r2SCAN meta-GGA gives B19 PtTi(110) surface (8.2 Å thin film) an electronic density of states near the Fermi level (within about 0.2 eV) of 0.743 states/eV per atom.

r2SCAN meta-GGA gives Ru₃NbGe₂(110) surface in P4/mmm, tetragonal (8.5 Å thin film) an electronic density of states near the Fermi level (within about 0.2 eV) of 0.407 states/eV per atom.

DFT (PBEsol) gives a (100) film of Pd5Au7 (about 13 Å thick ({10-12} on the underlying hexagonal axes)) an electronic density of states near the Fermi level (within about 0.2 eV) of 0.603 states/eV per atom.

r²SCAN+D3(BJ) gives Cu₂Au₇(101̄0) surface in P6̄2m, hexagonal (13.3 Å thin film) an electronic density of states near the Fermi level (within about 0.2 eV) of 0.258 states/eV per atom.

mBEEF gives a sheet of MnAlTe4 in P2/m (1 layer) (remark: doubtful) an electronic density of states near the Fermi level (within about 0.2 eV) of 0.356 states/eV per atom.

HISS gives NiNb₂(101) surface in I4/mcm, tetragonal (11.4 Å thin film) an electronic density of states near the Fermi level (within about 0.2 eV) of 0.756 states/eV per atom.

DFT-LDA gives Zn₆RhY₂ in P3̄m1, trigonal an electronic density of states near the Fermi level (within about 0.2 eV) of 0.611 states/eV per atom.

r²SCAN+SOC gives Ga₃ZnY₃Ge₂(101̄0) surface in P6̄2m, hexagonal (6.1 Å thin film) an electronic density of states near the Fermi level (within about 0.2 eV) of 0.286 states/eV per atom.

MGGAC gives a (100) film of CaRuCuSi2 (about 8 Å thick, with Mg for the outermost Ca) an electronic density of states near the Fermi level (within about 0.2 eV) of 0.592 states/eV per atom.

v2-sregTM gives the (110) surface of Sc2RhPd in P4/mmm (11.3 Å film) an electronic density of states near the Fermi level (within about 0.2 eV) of 0.647 states/eV per atom.

DFT (PBEsol) gives Cu₈Rh(110) surface in I4/mmm, tetragonal (21.5 Å thin film) an electronic density of states near the Fermi level (within about 0.2 eV) of 0.474 states/eV per atom.

HISS+SOC gives Sc2FeAg in P4/mmm an electronic density of states near the Fermi level (within about 0.2 eV) of 0.368 states/eV per atom and a Fermi velocity averaged over the Fermi surface of 6.089 10⁵ m/s.